trigonal calcium magnesium oxide (Ca$_{2}$MgO$_{3}$) [P$\bar{3}$m1, #164], (11$\bar{2}$0) slab, 6.5-Å-thick slab by MACE-MPA-0 (machine-learned potential) => surface energy per unit area 1.38 J m-2
Hf2PtSi2 [P4/mbm], (100) surface, 6.3 Å film by HSE06 (remark: doubtful: it includes the strain energy of another functional's geometry) => surface energy per unit area 1.97 J m-2
monoclinic silver bismuth telluride (Ag$_{5}$BiTe$_{6}$) [C2/m, #12], (010) slab, 18.6-Å-thick slab by MACE-MPA-0 (machine-learned potential) => surface energy per unit area 0.32 J m-2
hexagonal Ti$_{4}$AlGeN$_{2}$ [P$\bar{6}$m2, #187], (11$\bar{2}$0) slab, 6.0-Å-thick slab by r²SCAN => surface energy per unit area 2.14 J m-2